{"compound": "CaAu2Sn7", "space_group": "I4/mmm", "method": "DFT-r2SCAN", "density [g/cm³]": 8.005, "mean distance to the nearest neighbour [Å]": 2.998, "lattice constant a [Å]": 4.702, "lattice constant c [Å]": 23.74, "mean distance from the Au site to its 8 nearest neighbours [Å]": 2.917}
{"compound": "V2Ta4C3N3", "space_group": "P3m1", "system": "with the lattice vectors of V2W4C3N3", "method": "DFT-HSE06", "calculated band gap [eV]": 0.00}
{"compound": "C7H7NO2Te4", "space_group": "P21/c", "method": "DFT (LDA)", "mean electron mass [electron masses]": 4.35}
{"compound": "SrHg4Ge3", "space_group": "P4/mmm", "method": "PBEsol+D3(BJ)", "density of states within about 0.2 eV of the Fermi level [states/eV per atom]": 0.264}